1. indium phosphide, H replacing P (H(P)), q = +2, H relaxed off-site, no electron–phonon scattering, defect density 1e20 cm⁻³: PBEsol (partly with r2SCAN force constants) + T-matrix and Boltzmann transport (remark: the same calculation in r2SCAN missed its lab check on dopants that give free carriers) lattice thermal conductivity at 300 K with defect scattering from the mass difference only 45.4 W/m-K
2. the reaction CO2* → CO* + O* on Al-terminated Al3Ta(110): harmonic transition-state theory on rev-vdW-DF2 (remark: this method missed its lab check on barriers; the saddle has no imaginary mode on a rigid slab) log10 of the forward rate constant in s⁻¹ at 200 °C 11.4, log10 of the forward rate constant in s⁻¹ at 300 °C 11.6, log10 of the forward rate constant in s⁻¹ at 400 °C 11.8, log10 γ at 300 °C, γ = reaction probability per gas-surface collision 0.0